First-principles data

| compound | system | theory | remark | result |
|---|---|---|---|---|
| glassy GeSe2 | reaction Se-Se + HCl → Se-Cl + H-Se of one molecule with one Se-Se bond, at one 2.34 Å bond picked for a low transition state and for a low product, with the attacked Se bonded to 1 Se and 1 Ge, and the leaving Se to 1 Se and 1 Ge at an angle of 101° to the bond | PBE0-D3(BJ) on r2SCAN+rVV10 geometries | the same calculation in r2SCAN+rVV10 missed its lab check on reaction energies; a learned potential made the glass; the attacked bond doesn't fully break; counted from a lower form of the glass | reaction energy (from the free gas and the empty glass, negative if favourable) 0.17 eV |
| (101) surface of α-cristobalite SiO2 with 4.9 Q³ silanols per nm² | reaction O-H* + ZrCp(NMe2)3 → O-Zr(NMe2)3* + CpH (first ligand exchange), 1.63 nm² cell | rev-vdW-DF2//r2SCAN+rVV10 | not checked against measurements; other bonds change too | reaction energy (from the separated reactants to the separated products) -1.91 eV; reaction energy (from the separated reactants to the adsorbed products, before desorption) -1.49 eV |
| NH3* + Cl* → NH2* + HCl* step on the (0001) surface of Ti5Si3 with mixed Si/Ti termination | - | r2SCAN+rVV10//rev-vdW-DF2 | not checked against measurements; run without spin, with rev-vdW-DF2's change with spin added; the program warned about an electronic state | reaction energy (each species adsorbed separately) 2.15 eV |
| dimer-reconstructed Si(100)-(2×1) surface with each dimer atom capped by one Cl | etch step Cl(g) → Cl (on its neighbour Si), with none of the surface's bonds parted (the first reaction of Cl• near the C-Si back bond of (*Si)2(*SiCl)CCl; C in place of the reacting Si atom), 1.18 nm² cell | HSE06-D3(BJ)//r2SCAN+rVV10 | not checked against measurements; a structure isn't fully relaxed; its electronic state is in doubt; without the halogen atom's spin-orbit coupling | reaction energy (from the separated reactants to the product) -1.38 eV |